- amorphous SiO₂ surface carrying 4.1 × 10¹⁴ OH/cm², band of the Si-O stretch of OH bonded to Si (one mode per cell) at the reacting site after the step O-H* + (O)2Hf(NEtMe)2* → (O)3Hf(NEtMe)* + HNEtMe (earlier: Hf(NEtMe)4 binds at O-H and loses NEtMe as HNEtMe, then the grafted group loses NEtMe as HNEtMe to another O-H), 1.5 nm² surface cell: rev-vdW-DF2 (remark: such values missed their lab check in r2SCAN+rVV10; one small patch, and a learned potential made the glass; the product may have lower forms) harmonic vibrational frequency 1008 1/cm